Computed values

PBEsol ΔSCF on HSE06 geometries run on SiO2 on Si(001) under 1.5% biaxial compression, Si atom (bonded to 4 Si at 2.33 to 2.34 Å; 2.6 Å from the defect's centre; 8.9 Å into the Si from the other interface) at interstitial H (charge -1; 9.0 Å into the Si from the interface) in a stack (remark: atoms' shifts narrowly missed their lab check; one small model of the interface; the frozen core made Si's shifts 12% too large in test molecules) finished: XPS binding-energy shift of Si 2p from the same atom's defect-free value = -0.50 eV, initial-state contribution to the Si 2p core-level shift relative to the same atom without the defect = -0.46 eV, final-state contribution to the Si 2p core-level shift relative to the same atom without the defect = -0.04 eV
r2SCAN ΔSCF on HSE06 geometries run on SiO2 on (1-100) 4H-SiC, Si atom (bonded to 3 O at 1.65 to 1.72 Å; 1.5 Å from the defect's centre; 5.5 Å into the amorphous SiO2 from the interface) at an O vacancy (charge 0; 4.6 Å into the amorphous SiO2 from the interface) in a stack (remark: atoms' shifts narrowly missed their lab check; one small model of the interface; the frozen core made Si's shifts 12% too large in test molecules; includes this model's interface dipole) finished: Si 2p core-level shift relative to the mean binding energy inside defect-free 4H-SiC = 2.27 eV